Q: What does PBEsol give for Y<sub>2</sub>Ni<sub>2</sub>Cu<sub>2</sub>ZnCd in Pm ((1+1) SL)?
A: The energy of formation is -0.25 eV/atom.

Q: What does MS-B86bl give for FrKAg<sub>2</sub>Te<sub>2</sub> in P-3m1?
A: The energy of formation is -0.66 eV/atom.

Q: What does optB88-vdW give for Zn<sub>2</sub>HfSnO<sub>6</sub> in R3 ((1+1) SL) (remark: doubtful: it includes the strain energy of another functional's geometry)?
A: The energy of formation is -2.33 eV/atom.

Task: estimate the vdW-DF2 result for MgCo<sub>2</sub>Zn<sub>3</sub>Si<sub>2</sub> in P3m1 (remark: doubtful: it includes the strain energy of another functional's geometry).
Answer: energy of formation -0.15 eV/atom

Task: estimate the r2SCAN-L result for NpAlGa in P6/mmm ((1+1) SL) (remark: doubtful: it includes the strain energy of another functional's geometry).
Answer: energy of formation -0.28 eV/atom

Q: What does MS1 give for Zr2Mn2GaGeC2 in P3m1 (2 + 2 superlattice) (remark: doubtful: it includes the strain energy of another functional's geometry)?
A: The energy of formation is -0.36 eV/atom.

Q: What does HSE06 give for U<sub>2</sub>SbAsSe<sub>2</sub> in P2<sub>1</sub>/m ((2+2) SL) (remark: doubtful: it includes the strain energy of another functional's geometry)?
A: The energy of formation is -1.38 eV/atom.

Q: What does rMS-RPBEl give for CaYSe<sub>2</sub> in P4/mmm (remark: doubtful: it includes the strain energy of another functional's geometry)?
A: The energy of formation is -1.85 eV/atom.

Q: What does PBEsol give for Fe<sub>6</sub>AlGa in P4/mmm ((1+1) SL)?
A: The energy of formation is -0.16 eV/atom.

Task: estimate the SevenNet-0 (machine-learned potential) result for VCoIrSi<sub>3</sub> in R3m ((1+1) SL) (remark: doubtful: it relaxed to a cell whose proportions differ from the given one's by over 8%).
Answer: energy of formation -0.45 eV/atom

Q: What does PBEsol give for Nb<sub>5</sub>Ru in C2/m?
A: The energy of formation is -0.17 eV/atom.

Task: estimate the PBEsol result for Sc<sub>2</sub>NiPd in P4/mmm ((2+2) SL).
Answer: energy of formation -0.69 eV/atom